Calculated properties

## UPt5 [F-43m]
HSE results
average DOS within approximately ±0.4 eV of the Fermi level: 0.878 states/eV per atom
spin polarization around the Fermi energy: 54.93 %
highest spin magnetic moment among all atomic sites: 1.969 μB